DFT results

Formula; Space group; Case; Theory; Remark; Result
Mo self-diffusion along the coincidence interface of Mo(110) with Ru(0001); -; CSL-type match of 15:16 surface cells, in-plane rotation 24.7°, Ru strain 3% and 0.9%; DFT (PBEsol); "the same calculation in r2SCAN missed its lab check; an idealized interface; metastable, as the host can rebuild around the defect; may depend on the cell's width"; activation energy in the easiest direction minus the bulk value -1.04 eV
InP; -; O_P defect; G0W0@r2SCAN + r2SCAN+rVV10 relaxation energies; "not converged with the cell's size; not checked against measurements"; "(+/0) CTL above the VBM 0.99 eV; (0/-) CTL above the VBM 1.35 eV"
4H-SiC; P63mc; Ir on C's site, 4H polytype, quasi-cubic (k) C site, charge +1, no free-carrier scattering, 1e20 defects/cm³, averaged over directions; HSE06 (partly with r2SCAN force constants) + T-matrix and Boltzmann transport; "the same calculation in r2SCAN missed its lab check on dopants that give free carriers; the defect's scattering is probably a little low; from a small supercell, whose images affect the defect strongly"; "lattice contribution to the thermal conductivity at 200 K 170 W/mK; lattice contribution to the thermal conductivity at 400 K 116 W/mK; lattice contribution to the thermal conductivity at 600 K 88.0 W/mK"
initially bare Ir(100), after adsorbing 10.2 H per nm²; -; 1.18 nm² cell; r2SCAN+rVV10; from a provisional projection; "⟨ICOHP⟩ of intact Ir–Ir back bonds, before modification, surface Ir sites taking up 1 added H -1.62 eV; ICOHP_avg,after of retained Ir–Ir back bonds for surface Ir coordinated by 1 added H -1.52 eV"
reaction W(CH3C(CH2)(CH3)N)* → W* + CH3C(CH2)(CH3)N* on Si-terminated tetragonal WSi2(112); -; -; r2SCAN+rVV10//rev-vdW-DF2; "the same calculation in rev-vdW-DF2 missed its lab check; the saddle has no imaginary mode on a rigid slab; the barrier may be too low, as DFT didn't follow the whole path; a much lower path may exist; an earlier saddle may be higher"; ETS − EIS, with the adsorbed reactant as initial state 1.59 eV
H₂O₂-mediated Hf–O bond scission in the HfO₂ model cluster Hf(OH)₂F-OHf(OH)₃ in water without cleavage of the etchant's O–O bond; -; 3 additional explicit waters, etchant concentration 1 mol/L, via initial coordination of the entering group to the metal; r2SCAN-D4/SMD//B3LYP-D4; "this method missed its lab check; no saddle was found, so a constrained structure stands in for it; includes the metal's uptake of water; the metal may hold too few waters; forms with a further bridge, which can be much lower, were left out"; first transition-state free energy referenced to the reactants at infinite separation (hafnium–oxygen bond formation, 25 °C) -50.0 kJ/mol
unimolecular decomposition of Nb(O)H(g) to NbH(g) and O(g); -; -; B2GP-PLYP-D3(BJ)//ωB97X-D3(BJ); not checked against measurements; energy required to break the bond at T = 0 K 7.80 eV
porous organosilicate glass (SiCOH) with two methyl groups to three Si (modelled as Si27C18O45H54); -; one CO molecule, at one cell's bottleneck, centred 2.83 Å from the nearest atom of the undisturbed glass, closest contact C to H 2.77 Å, at the transition state; r2SCAN+rVV10; "the glass is a bond-switching model; the top is approximate, as no saddle converged"; "q_Bader(molecule) 0.00 e; bond length of the molecule 1.136 Å; maximum atomic displacement of the glass 0.13 Å; deformation energy of the glass 0.00 eV"
GaN; -; Mn_Ga defect, charge +2, spin 1, about C3v symmetry, nucleus: Ga with 4 N at 1.94 to 1.96 Å, 5.53 Å from the atom with the most spin, mean of 6 alike; r2SCAN on HSE06 geometries; -; "⁶⁹Ga nuclear quadrupole coupling eQV_zz/h 4.80 MHz; net spin within the atom's Voronoi cell 0.000 electrons"
Ag; Fm-3m; (111) intrinsic stacking fault, short supercell; r2SCAN meta-GGA; rough; excess volume per unit fault area, ΔV/A 0.04 Å
H₂SO₄-mediated Ga–As bond scission in the GaAs model cluster Ga(OH)₂(H₂O)-AsH₂ in water; -; pathway with the new ligand coordinating to the metal first, 3 additional explicit waters, preformed etchant complex at 1 mol/L; PBE0-D3(BJ)/SMD//B3LYP-D4; "this method missed its lab check; includes the metal's uptake of water; the metal may hold too few waters"; "Gibbs energy change ΔG for forming the prereaction complex from the separated reactants at 25 °C -46.0 kJ/mol; free energy of activation for step 1 (hydrogen transfer) relative to the separate reactants at 25 °C 11.8 kJ/mol; Gibbs energy of the first intermediate relative to the separated reactants (with the bond whole and no new group other than water on the metal, 25 °C) -7.3 kJ/mol; ΔG‡(TS2) with respect to the separated reactants for Ga–O bond formation at 25 °C 3.5 kJ/mol; G(INT2) − G(separated reactants) at 25 °C (bond intact, new non-aqua ligand on the metal) -23.8 kJ/mol; G_rel of the 3rd TS (Ga-As bond-breaking step, T = 25 °C, zero at isolated reactants) -12.6 kJ/mol"
gas-phase silylation Al(CH3CH(CH3)O)(CH3)2 + SiH4 → Al(SiH3)(CH3)2 + CH3CH(CH3)OH; -; -; transition-state theory with Eckart tunneling on ωB97M-V//ωB97X-D3(BJ); not checked against measurements; "log₁₀[k∞(100 °C)/(cm³ molec⁻¹ s⁻¹)] -31.7; log₁₀[k∞(200 °C)/(cm³ molec⁻¹ s⁻¹)] -27.8; log₁₀[k∞(300 °C)/(cm³ molec⁻¹ s⁻¹)] -25.2; log₁₀[k∞(400 °C)/(cm³ molec⁻¹ s⁻¹)] -23.4"